zinc blende CoN by LDA (VWN) => computed band gap E$_g$ 0.00 eV